Calculations on A15 V₃Ge (+3.6% shear deformation between [001] and [110]) with revTPSS yield an electronic DOS in a window of about ±0.2 eV centered on the Fermi energy of 1.433 states/eV per atom, a strain energy per atom of 1.935 meV atom⁻¹ and a τ_shear of 1.774 GPa.
Calculations on SrCuGe₃ in I4mm (constrained to the SrPtGe₃ lattice) with r2SCAN meta-GGA yield an electronic DOS in a window of about ±0.2 eV centered on the Fermi energy of 0.227 states/eV per atom.
Calculations on CdGeSe₂ in P4/mmm with DFT (PBEsol) yield an electronic DOS in a window of about ±0.2 eV centered on the Fermi energy of 0.127 states/eV per atom, a G_Hill of 35.46 GPa, a VRH Young's modulus of 90.85 GPa, an elastic stiffness coefficient c11 of 116.9 GPa, an elastic stiffness coefficient c12 of 63.95 GPa and an elastic stiffness coefficient c13 of 28.67 GPa.
With HSEsol, we obtain for ScAgCd₂ in Fm3̄m (under biaxial strain of +1.6% in the (111) plane) an electronic DOS in a window of about ±0.2 eV centered on the Fermi energy of 0.385 states/eV per atom, a Fermi-surface average of v_F of 6.680 10⁵ m/s, a strain energy per atom of 5.641 meV atom⁻¹ and a direction-averaged in-plane stress σ_ip (positive for tension) of 2.873 GPa.